Crystal; Symmetry; System; Functional; Remark; Result
tetragonal MnPd4 (001) surface; I4/m; slab thickness = 3.9 Å; DFT (PBEsol); not the ground state; surface energy 1.9 J/m2
monoclinic Fe5Co; P2/m; -; DFT (PBEsol); -; volume 11 Å³/atom
VO2(R); -; silicon incorporated on the oxygen sublattice (Si(O)), Si doping level: 12.5%; TM; doubtful: the cells may differ in a second way, such as a distortion that only some of them made, so their differences needn't come from the stated change; "density of states within about 0.4 eV of the Fermi level 0.415 states/eV per atom; spin polarisation near the Fermi level 86.56 %; net spin moment of the cell 8 μB; largest spin moment on one atom 2.007 μB"
orthorhombic CuBiHfS4; Imma; zirconium incorporated on the hafnium sublattice (ZrHf), substitution level 1/4; AM05; doubtful: it includes the strain energy of another functional's geometry; substitution energy 0.0 eV
rhombohedral LiLa2FeO6; R-3; aluminum incorporated on the oxygen sublattice (AlO), substitution level 1/24; HSE06 hybrid DFT; not the ground state; "mean distance from the doped site to its 2 nearest neighbours 1.803 Å; change in volume per atom 11.84 %"
rhombohedral Ru2PtNiAl4 (11-20) surface; R-3m; slab thickness = 8.4 Å; HSE03; doubtful: it includes the strain energy of another functional's geometry; surface energy 2.0 J/m2
beta1-Cu3Al; Fm-3m; molybdenum incorporated on the aluminum sublattice (MoAl), substitution level 1/8; r2SCAN+rVV10; -; "density of states within about 0.4 eV of the Fermi level 0.339 states/eV per atom; spin polarisation near the Fermi level -7.85 %; net spin moment of the cell 2.549 μB; largest spin moment on one atom 1.518 μB"
tetragonal CaNiSb2; P4/nmm; neutral antimony vacancy (VSb) (4-fold site), 32-atom supercell, referenced to the pure elements; DFT-LDA; doubtful: it includes the strain energy of another functional's geometry; defect formation energy 2.9 eV